DFT results

According to SCAN, WMo2Ru3 in P-6m2 has a N(E) within ~0.2 eV of E$_F$ of 0.807 states/eV per atom.
At the PET-MAD-S 1.6 (machine-learned potential) level, trigonal Hf$_6$GeAs$_2$ in P3 shows a Voigt–Reuss–Hill shear modulus of 64.03 GPa, a VRH-averaged elastic modulus E of 165.3 GPa, a largest normal-mode wavenumber at the simulation cell's Brillouin-zone center of 281.0 cm⁻¹, a relative energy vs. the P-62m ordering with 50% heteroatomic pairs of -0.431 meV atom⁻¹, a Poisson's ratio (Hill) of 0.290 and a longitudinal acoustic velocity (polycrystalline average) of 4.172 km s⁻¹.
According to GW (G0W0 from r2SCAN), monoclinic MgBeSnPbAs$_4$ in C2 (remark: doubtful) has a computed band-gap energy of 0.47 eV.
According to GLLB-SC, hexagonal ordered NaSe$_{0.5}$S$_{0.5}$ in P6$_3$mc has a m$_e$* of 0.49 m_e.
At the SevenNet-0 (machine-learned potential) level, hexagonal YAu$_3$B$_2$ in P6/mmm shows a heat of formation of 0.10 eV per atom.
At the LDA level, triclinic C$_{18}$H$_{10}$Cl$_2$O$_2$S$_2$ in P-1 (at a pressure of 1 GPa) (remark: doubtful) shows a hole eff. mass (directional harmonic avg.) of 4.619 m_e.
At the r2SCAN+D3(BJ) level, triclinic C$_{10}$H$_{12}$O$_8$ in P-1 (at a pressure of 6 GPa) shows a unit-cell edge length a of 4.565 Å, a lattice constant b of 6.520 Å, a lattice parameter c of 8.091 Å, a crystal density of 1.891 g cm⁻³, a nearest-neighbor distance averaged over all atoms of 1.162 Å and a shortest C nearest-neighbour distance of 1.078 Å.
At the LDA level, monoclinic La$_2$Ni$_2$Au$_3$ in C2/m (remark: doubtful: it includes the strain energy of another functional's geometry) shows a heat of formation of -0.55 eV per atom.
At the MACE-MPA-0 (machine-learned potential) level, trigonal LuAlSi$_2$ in P-3m1 shows a heat of formation of -0.40 eV per atom.
According to DD-RSH-CAM, tetragonal Tl$_2$TaSCl$_5$ in I4mm has a computed smallest direct gap of 4.357 eV.
At the LDA level, CuAl8 in I4/mmm (+1% biaxial strain in the (001) plane) shows a N(E) within ~0.2 eV of E$_F$ of 0.337 states/eV per atom.
At the MACE-MPA-0 (machine-learned potential) level, hexagonal MnGa$_2$Al$_6$ in P-62m shows a heat of formation of -0.09 eV per atom.
According to HSE12s, SrMgAg2In2 in P-3m1 has a lowest ω$_{opt}$(Γ) (< 0 if imaginary) of 46.62 cm⁻¹.
At the LDA level, orthorhombic MnFe$_3$B$_4$ in Pmm2 shows a magnetization M of 0.53 μB per atom.
According to OFR2, monoclinic Co$_2$Ir$_3$NiAl$_6$ in Pm (remark: doubtful: it includes the strain energy of another functional's geometry) has a heat of formation of -0.78 eV per atom.
According to GGA-PBEsol, monoclinic CeY$_3$Rh$_4$P$_4$ in C2 (+1% (001) biaxial strain) (remark: doubtful: the average over energy may be far from the value at the Fermi level itself, and can even change the other way) has a N(E) within ~0.4 eV of E$_F$ of 0.939 states/eV per atom.